PBEsol run on molybdenum ditelluride, Cr substituting for Mo in a sheet, 1 in 12 finished: conduction band minimum below the vacuum level = 4.0 eV
PBEsol+U run on YLuO3 (R-3), Ti substituting for Y, 1 in 6 finished: net spin magnetisation per cell = 1 μ_B, largest single-site spin moment (m_max) = 0.887 μ_B
r²SCAN run on LaAuInGa2, film with its surfaces parallel to the (100) planes, about 9 Å thick ({100} on the underlying tetragonal axes), with Sn for the outermost Ga finished: mean density of states in a window of roughly ±0.2 eV centred on EF = 0.365 states/eV per atom
HSE06 run on BaIr8P4 (#87) finished: mean density of states in a window of roughly ±0.4 eV centred on EF = 0.293 states/eV per atom
PBEsol run on FePt9Cu2 (P4/mmm), neutral Pt vacancy (site 1 of 4), 48-atom cell (remark: not the ground state; doubtful) finished: net spin magnetisation per cell = 15.16 μ_B
OFR2 run on zinc-blende CdS (F-43m), Ni substituting for Cd, 1 in 16 finished: net spin magnetisation per cell = 1.999 μ_B, largest single-site spin moment (m_max) = 1.282 μ_B
PET-OMAD-S (machine-learned potential) run on SrAs2S6 (P-31m) finished: bulk modulus = 49 GPa
rVV10 run on β-indium monoselenide (#194), Fe substituting for In, 1 in 16 (remark: doubtful: the moment doesn't fit the electron count, so bands are partly filled on this k-mesh) finished: net spin magnetisation per cell = 4.775 μ_B, largest single-site spin moment (m_max) = 3.373 μ_B